Formula	Case	Method	Remark	Result
clean GaAs (110)	reaction AsH3(g) → AsH2* + H* (dissociative adsorption; AsH2 goes to the Ga atom and H to the P atom) at two bonded surface atoms (bare Ga and bare P), lateral cell area of 1.35 nm²	r²SCAN+rVV10	the saddle may be that of another motion	zero-point correction to the activation barrier from an intermediate 0.00 eV; zero-point energy correction to the transition-state energy relative to the separated reactants 0.06 eV
α-cristobalite SiO2(101) with a single-silanol surface concentration of 4.9 × 10¹⁴ cm⁻²	reaction La-O-H* + Ti(OMe)4 → La-O-Ti(OMe)3* + MeOH (next cycle's ligand exchange; following O-H* + LaCp3 → O-La(C5H5)2* + CpH and then O-La(C5H5)2* + H2O → O-La(C5H5)(OH)* + CpH and then O-La(C5H5)(OH)* + H2O → O-La(OH)2* + CpH; the grafted La is bonded to two O and two OH of the surface), lateral cell size 1.63 nm²	r²SCAN+rVV10	the starting surface has a lower form	ZPE(TS) − ZPE(adsorbed reactants) -0.08 eV; zero-point energy correction to the transition-state energy relative to the separated reactants -0.02 eV; ZPE contribution to the adsorption energy of the intact reactant 0.05 eV; ZPE correction to the reaction energy from separated reactants to separated products 0.04 eV
a-InGaZnO4 at a surface coverage of 6.9 OH/nm²	reaction OH* + EtOH → OEt* + H2O (surface group's replacement), lateral cell size 1.16 nm²	r²SCAN+rVV10	one patch of a glass that a learned potential made	ZPE(TS) − ZPE(adsorbed reactants) -0.08 eV; zero-point energy correction to the transition-state energy relative to the separated reactants 0.00 eV; ZPE contribution to the adsorption energy of the intact reactant 0.08 eV; ZPE correction to the reaction energy from separated reactants to separated products -0.08 eV
Si(001)-2×1 surface terminated by a top layer of Ge, otherwise free of adsorbates	reaction C3H7* → H* + C3H6(g) (β-hydride elimination; the group's β H atom goes to a surface Ge atom that is two bonds from its site) at the two atoms of one dimer (Ge-C3H7 and Ge-H), lateral cell size 2.36 nm²	r²SCAN+rVV10	-	zero-point energy correction to the activation energy -0.18 eV
Ti(0001) at a terrace loading of 0.8 Br/nm²	etch step *Ti + *Br → TiBr(g) (the Ti is an adatom, and takes Br from the terrace), A = 1.19 nm² per surface cell	r²SCAN+rVV10	r2SCAN+rVV10's magnetism here may be an artefact; the saddle may be that of another motion	ΔZPE of the barrier 0.00 eV
hydroxylated monoclinic HfO2(-111) surface with terminal and bridging OH densities of 2.3 and 2.3 nm⁻², respectively	reaction O-H* + V(NMe2)4 → O-V(NMe2)3* + HNMe2 (first ligand exchange), lateral cell area of 1.31 nm²	r²SCAN+rVV10	-	difference in zero-point energy between the transition state and the adsorbed state -0.08 eV; zero-point energy correction to the transition-state energy relative to the separated reactants -0.07 eV; change in zero-point energy on adsorption, before reaction 0.01 eV; ZPE correction to the reaction energy, separated reactants → separated products 0.00 eV
Ge(111) with one F on each top Ge atom	etch step (*Ge)3GeF + H2O(g) → (*Ge)3Ge(OH) + HF(g) (H2O replacing F), A = 1.25 nm² per surface cell	r²SCAN+rVV10	-	ZPVE correction to the activation barrier from the adsorbed state -0.02 eV; zero-point energy correction to the transition-state energy, relative to the separated reactants 0.06 eV; ZPVE correction to the adsorption energy before reaction 0.08 eV; ZPE correction to the reaction energy (separated reactants → separated products) -0.02 eV
clean monoclinic ZrO2(-111)	reaction TiCl3* → TiCl2* + Cl* (further dissociation; following TiCl4 → TiCl3* + Cl*; the grafted Ti is bonded to two O of the surface), lateral cell area of 1.33 nm²	r²SCAN+rVV10	-	ZPE correction to the barrier -0.01 eV; ΔE_ZPE of the reaction 0.00 eV